Simulation summary

KNaMnH6 [P4/nmm] | HSE06+SOC | largest atomic spin magnetic moment 3.221 μ_B | highest atom-resolved orbital moment m$_{L}$ in absolute value 0.004 μ_B